{"compound": "monoclinic IrSbAs", "space_group": "P2_1/c", "method": "r2SCAN+SOC", "remark": "The undoped crystal's own electrons and holes change the coefficient by 10 μV/K or more up to 10¹⁸ per cm³ at 900 K, and the second set's often at heavier doping and lower temperature too. Those values hang on the gap, and on giving electrons and holes the same relaxation time. r2SCAN usually makes a gap too narrow. HSE06 gives these bands a gap of 1.22 eV", "intrinsic S at 600 K [μV/K]": 253, "intrinsic S at 900 K [μV/K]": 184}
{"compound": "rhombohedral RbYO2", "space_group": "R-3m", "method": "DFT (r2SCAN)", "highest longitudinal-optic (LO) polar mode frequency [cm-1]": 521}
{"compound": "trigonal lutetium oxysulfide", "space_group": "P-3m1", "method": "DFT (r2SCAN)", "distance between the nearest lutetium and oxygen atoms [Å]": 2.21, "distance between the nearest lutetium and sulfur atoms [Å]": 2.81}
{"compound": "rhombohedral CaNi4O8", "space_group": "R-3m", "method": "r2SCAN+U", "gravimetric heat capacity at constant volume (298 K) [J/(g K)]": 0.562}
{"compound": "orthorhombic Rb2Se3", "space_group": "Cmc2_1", "system": "n-type conduction", "method": "HSE06+SOC", "maximum power factor per unit relaxation time (PF/τ) at 300 K [×10¹⁰ W/(m K² s)]": 6.5, "maximum power factor per unit relaxation time (PF/τ) at 600 K [×10¹⁰ W/(m K² s)]": 17, "maximum power factor per unit relaxation time (PF/τ) at 900 K [×10¹⁰ W/(m K² s)]": 27}
{"compound": "orthorhombic InSb(P2O7)2", "space_group": "Pna2_1", "method": "DFT (r2SCAN)", "remark": "signs depend on the cell's orientation", "piezoelectric strain coefficient d15 [pC/N]": -0.2, "piezoelectric strain coefficient d24 [pC/N]": 0.3, "piezoelectric strain coefficient d31 [pC/N]": -0.1, "piezoelectric strain coefficient d32 [pC/N]": 0.3, "piezoelectric strain coefficient d33 [pC/N]": 0.5}
{"compound": "BaZnP2O7", "space_group": "P-1", "system": "at 300 K", "method": "DFT (r2SCAN)", "phonon frequency at 50% of cumulative κ_lat (grain size 100 nm) [cm-1]": 57, "phonon frequency at 90% of cumulative κ_lat (grain size 100 nm) [cm-1]": 232}
{"compound": "monoclinic HgZn2Se3", "space_group": "Cc", "system": "n-type conduction", "method": "HSE06+SOC", "thermopower at 300 K for a doping level of 1e+18 cm⁻³ [μV/K]": -209, "thermopower at 300 K for a doping level of 1e+19 cm⁻³ [μV/K]": -69}
{"compound": "Hf7TiO16", "space_group": "P1", "method": "DFT (r2SCAN)", "low-frequency dielectric constant": 26.1}
{"compound": "Ba2CaBi2", "space_group": "Cmc21", "system": "holes", "method": "HSE06+SOC", "thermopower at 900 K for a doping level of 1e+18 cm⁻³ [μV/K]": 511, "thermopower at 900 K for a doping level of 1e+19 cm⁻³ [μV/K]": 432, "thermopower at 900 K for a doping level of 1e+20 cm⁻³ [μV/K]": 242, "thermopower at 900 K for a doping level of 1e+21 cm⁻³ [μV/K]": 81}
{"compound": "orthorhombic neodymium oxytungstate", "space_group": "P2_12_12_1", "method": "DFT (r2SCAN)", "strongest infrared line wavenumber [cm-1]": 350, "absolute infrared intensity of the most intense band [km/mol]": 1172, "total IR intensity [km/mol]": 10049, "highest longitudinal-optic (LO) polar mode frequency [cm-1]": 834}
{"compound": "trigonal MgSb4Te7", "space_group": "P-3m1", "method": "r2SCAN+rVV10", "magnesium phonon band centre [cm-1]": 176, "antimony phonon band centre [cm-1]": 91, "tellurium phonon band centre [cm-1]": 90}
{"compound": "trigonal Hf2TiC3", "space_group": "P-3m1", "method": "DFT (r2SCAN)", "frequency-pressure slope of the highest phonon mode [cm-1/GPa]": 3.1, "mode Grüneisen parameter γ of the highest optical phonon": 1.10, "smallest Gruneisen parameter of phonon modes at 50 cm-1 and above": 1.1, "volumetric elastic modulus [GPa]": 247}
{"compound": "BaPH", "space_group": "R3m", "method": "DFT (r2SCAN)", "rms thermal displacement of Ba atoms parallel to c at 298 K [Å]": 0.111, "root-mean-square displacement of barium perpendicular to the c axis at 298 K [Å]": 0.111, "rms thermal displacement of P atoms parallel to c at 298 K [Å]": 0.115, "root-mean-square displacement of phosphorus perpendicular to the c axis at 298 K [Å]": 0.118, "rms thermal displacement of H atoms parallel to c at 298 K [Å]": 0.143, "root-mean-square displacement of hydrogen perpendicular to the c axis at 298 K [Å]": 0.222}
{"compound": "rhombohedral Y3VO6", "space_group": "R-3", "system": "evaluated at temperature T = 300 K", "method": "r2SCAN+U", "median mean free path (MFP) of heat-conducting phonons [nm]": 24, "median heat-carrier speed [km/s]": 3.2, "median lifetime of heat-carrying phonons [ps]": 6.7}
{"compound": "rhombohedral sodium hexachlorohafnate", "space_group": "R-3", "system": "evaluated at temperature T = 300 K", "method": "r2SCAN+rVV10", "intragrain lattice thermal conductivity along a for a grain size of 100 nm [W m-1 K-1]": 1.2, "grain-interior phonon thermal conductivity parallel to b at 100 nm grain size [W m-1 K-1]": 1.2, "single-grain lattice thermal conductivity κ_l (c axis, 100 nm grain) [W m-1 K-1]": 0.41}